1. *CH₃C(CH)CH₂ + *O → *CH₃C(CH)CH + *OH on Mo(110): r2SCAN+rVV10//rev-vdW-DF2 (remark: the same calculation in rev-vdW-DF2 missed its lab check) activation energy relative to the separately adsorbed reactants 1.34 eV
2. *CCHCHCHCCHC + *O → *CCHCCHCHCC + *OH on Ru(101̄1): rev-vdW-DF2 (remark: this method missed its lab check) activation energy relative to the separately adsorbed reactants 1.75 eV